DFT results

hexagonal Co (0001) contact to cubic ZrO2 (111) / r²SCAN+rVV10 with HSE06 band edges (remark: this method failed a lab check: a barrier's change between two metals on one substrate) / Schottky barrier Φn: 1.47 eV / Schottky barrier Φp: 3.53 eV